Crystal & Symmetry & Case & Functional & Remark & Result \\
\hline
CoPt2 & Cmcm & - & optPBE-vdW & - & density of states within about 0.2 eV of the Fermi energy 1.014 states/eV per atom; spin polarisation of the electronic states near the Fermi level -45.08 %; max. atomic spin moment m$_{s}$ 1.868 μ_B \\
MoCo$_{2}$Al & P4/mmm & (110) facet, d$_{slab}$ = 9.5 Å & LDA & - & density of states within about 0.2 eV of the Fermi energy 0.904 states/eV per atom \\
PtPdCu2 & Fm-3m & (110) surface, 6.3 Å film & r2SCAN+SOC & doubtful & density of states within about 0.2 eV of the Fermi energy 1.116 states/eV per atom \\
Sc$_{2}$Ag$_{2}$C & R$\bar{3}$m & (11$\bar{2}$0) facet, d$_{slab}$ = 9.7 Å & MVS & - & density of states within about 0.2 eV of the Fermi energy 0.495 states/eV per atom \\
CaCu$_{2}$Si & P6$_{3}$/mmc & (10$\bar{1}$0) facet, d$_{slab}$ = 3.5 Å & PBEsol & doubtful & density of states within about 0.2 eV of the Fermi energy 0.380 states/eV per atom \\
Zr$_{4}$VCN$_{4}$ & I4mm & (110) facet, d$_{slab}$ = 6.8 Å & PBEsol & - & density of states within about 0.2 eV of the Fermi energy 0.428 states/eV per atom; spin polarisation of the electronic states near the Fermi level 9.05 %; max. atomic spin moment m$_{s}$ 0.960 μ_B \\
MgPd2 & Pnma & (001) surface, 16.2 Å film & HSE06 & - & density of states within about 0.2 eV of the Fermi energy 0.204 states/eV per atom \\
Ti$_{3}$Te$_{4}$ & C2/m & (110) facet, d$_{slab}$ = 10.7 Å & HSE06 & - & density of states within about 0.2 eV of the Fermi energy 0.345 states/eV per atom \\
ScHf$_{5}$C$_{6}$ & C2/m & (010) facet, d$_{slab}$ = 4.9 Å & PBEsol & - & density of states within about 0.2 eV of the Fermi energy 0.539 states/eV per atom \\
Mn$_{2}$Fe$_{5}$Co & P$\bar{6}$m2 & (11$\bar{2}$0) facet, d$_{slab}$ = 4.9 Å & r2SCAN & - & density of states within about 0.2 eV of the Fermi energy 0.640 states/eV per atom; spin polarisation of the electronic states near the Fermi level -53.01 %; max. atomic spin moment m$_{s}$ 4.228 μ_B \\
SrCo2GeP & I4mm & (100) surface, 7.5 Å film & PBEsol & - & density of states within about 0.2 eV of the Fermi energy 0.732 states/eV per atom \\
TiCo$_{3}$ & - & (0001)-oriented slab, ~8 Å thick & PBEsol+SOC & - & density of states within about 0.2 eV of the Fermi energy 1.124 states/eV per atom; max. atomic spin moment m$_{s}$ 1.327 μ_B; maximum on-site orbital magnetic moment (absolute value) 0.071 μ_B \\
NdRuAsO & P4/nmm & - & PBEsol & - & density of states within about 0.2 eV of the Fermi energy 1.682 states/eV per atom; spin polarisation of the electronic states near the Fermi level 85.23 %; max. atomic spin moment m$_{s}$ 2.872 μ_B \\
Ir$_{2}$Ni$_{5}$Ga & Fmmm & - & r2SCAN & - & density of states within about 0.2 eV of the Fermi energy 1.292 states/eV per atom; arithmetic mean of the Voigt and Reuss shear moduli 93.76 GPa; Young's modulus (Voigt–Reuss–Hill average) 249.4 GPa; Poisson's ratio (Voigt–Reuss–Hill average) 0.330; v$_{L}$ (polycrystal) 5.311 km/s; v$_{t}$ (polycrystal) 2.675 km/s \\
Sc$_{4}$RhCu$_{2}$Ga & R$\bar{3}$m & (10$\bar{1}$0) facet, d$_{slab}$ = 6.6 Å & r2SCAN+D3(BJ) & - & density of states within about 0.2 eV of the Fermi energy 0.623 states/eV per atom \\
GdCu$_{2}$Ge$_{2}$ & I4/mmm & (100) facet, d$_{slab}$ = 4.0 Å & HSE06 & doubtful & density of states within about 0.2 eV of the Fermi energy 0.244 states/eV per atom \\
TiV$_{3}$ & Cmcm & (110) facet, d$_{slab}$ = 9.9 Å & MS1 & - & density of states within about 0.2 eV of the Fermi energy 1.387 states/eV per atom \\
CrPd$_{3}$Cu$_{3}$ & P6$_{3}$/m & (0001) facet, d$_{slab}$ = 8.8 Å & r2SCAN & not the ground state & density of states within about 0.2 eV of the Fermi energy 0.708 states/eV per atom; spin polarisation of the electronic states near the Fermi level 48.53 %; max. atomic spin moment m$_{s}$ 3.697 μ_B \\
LaAu$_{2}$Zn$_{2}$ & I4/mmm & - & BEEF-vdW & - & density of states within about 0.2 eV of the Fermi energy 0.611 states/eV per atom \\
Ru$_{2}$NiCu & P4/mmm & (110) facet, d$_{slab}$ = 3.6 Å & r2SCAN+rVV10 & doubtful & density of states within about 0.2 eV of the Fermi energy 1.437 states/eV per atom \\
Ta$_{6}$WC$_{7}$ & C2/m & (001) facet, d$_{slab}$ = 13.9 Å & r2SCAN+SOC & - & density of states within about 0.2 eV of the Fermi energy 0.293 states/eV per atom \\
SrMgAu$_{2}$Ge$_{2}$ & P$\bar{3}$m1 & (11$\bar{2}$0) facet, d$_{slab}$ = 4.4 Å & TM & - & density of states within about 0.2 eV of the Fermi energy 0.385 states/eV per atom \\
NbRh & Pmma & (110) surface, 5.1 Å film & PBEsol & - & density of states within about 0.2 eV of the Fermi energy 0.939 states/eV per atom \\
VMoAs$_{4}$ & Cm & (010) facet, d$_{slab}$ = 6.5 Å & PBEsol & - & density of states within about 0.2 eV of the Fermi energy 0.470 states/eV per atom \\